Calculations on a substitutional cobalt impurity at the aluminum site (CoAl) in AlSb (F-43m) with r2SCAN+rVV10 yield a nearest-neighbour Co–Sb distance, charge state 0 of 2.54 Å, an off-centre displacement of the Co atom at charge 0 of 0.05 Å, a nearest-neighbour Co–Sb distance, charge state -1 of 2.56 Å, an off-centre displacement of the Co atom at charge -1 of 0.06 Å, a nearest-neighbour Co–Sb distance, charge state -2 of 2.51 Å and an off-centre displacement of the Co atom at charge -2 of 0.10 Å.

Calculations on Au on Si's site in α-quartz SiO2 (P3221) (charge -3, atom: O with 1 Si at 1.54 Å, 2.6 Å from the defect) with DFT-r2SCAN yield a ground-state partial charge on oxygen from Bader analysis of -1.53 e and a Bader charge difference Δq of O (defective minus pristine crystal) of 0.09 e.

With LAK, we obtain for Y2Ir3Si5 (Ibam) (DFT-r2SCAN optimised structure, c_0 < a_0 < b_0) a mean Fermi velocity v_F of 3.88 ×10⁵ m/s.

Calculations on gaseous SiFCl2Br (name: bromodichlorofluorosilane) with ωB97M-V//ωB97X-D3(BJ) yield an E(cation, optimized) − E(cation, neutral geometry) of -0.46 eV.